Task: estimate the DD-PBE0 on HSE06 geometries result for a Co$_\text{i}$ center in gallium nitride (GaN) (charge +1, spin 1, about C3v symmetry, nucleus: Ga with 4 N at 1.94 to 1.95 Å, 4.06 Å from the atom with the most spin, mean of 3 alike) (remark: the isotropic part lacks core polarization).
Answer: isotropic ⁶⁹Ga hyperfine coupling a 45.5 MHz and axial ⁶⁹Ga hyperfine coupling b (A∥ = a + 2b) 2.53 MHz

Q: What does DD-PBE0 on HSE06 geometries give for a N$_\text{O}$ center in monoclinic gallium(III) oxide (charge +2, spin 1/2, on the O site with 3 Ga at a mean 1.91 Å, about C1 symmetry, nucleus: Ga with 4 O at 1.79 to 1.96 Å, 2.8 Å from the atom with the most spin) (remark: the isotropic part lacks core polarization)?
A: The isotropic ⁶⁹Ga hyperfine coupling a is -14.0 MHz and the axial ⁶⁹Ga hyperfine coupling b (A∥ = a + 2b) is 1.00 MHz.

Task: estimate the DFT-HSE06 result for the H$_\text{i}$–Va$_\text{As}$ complex in gallium arsenide (GaAs) (charge -1, spin 1/2, about C1 symmetry, nucleus: Ga with 4 As at 2.45 to 2.46 Å, 4.14 Å from the atom with the most spin) (remark: this charge is never the stable one; the isotropic part lacks core polarization).
Answer: isotropic ⁶⁹Ga hyperfine coupling a 116 MHz and axial ⁶⁹Ga hyperfine coupling b (A∥ = a + 2b) 7.15 MHz

Q: What does r2SCAN on HSE06 geometries give for the O$_\text{i}$–Al$_\text{Ga}$ complex in IGZO (InGaZnO$_4$) (space group No. 10) (Ga and Zn ordered in rows, charge +1, spin 1/2, about Cs symmetry, nucleus: Ga with 5 O at 1.89 to 2.06 Å, 4.28 Å from the atom with the most spin) (remark: the isotropic part lacks core polarization; in a test radical the isotropic part was over 25% off the all-electron value)?
A: The isotropic ⁶⁹Ga hyperfine coupling a is -2.55 MHz and the axial ⁶⁹Ga hyperfine coupling b (A∥ = a + 2b) is 0.14 MHz.

Q: What does DD-PBE0 on HSE06 geometries give for a vacancy of Ga next to a vacancy of P in zinc-blende GaP (space group F-43m) (charge +1, spin 1/2, about Cs symmetry, nucleus: Ga with 4 P at 2.34 to 2.41 Å, 5.77 Å from the atom with the most spin, mean of 2 alike) (remark: the isotropic part lacks core polarization)?
A: The isotropic ⁶⁹Ga hyperfine coupling a is 40.1 MHz and the axial ⁶⁹Ga hyperfine coupling b (A∥ = a + 2b) is 5.49 MHz.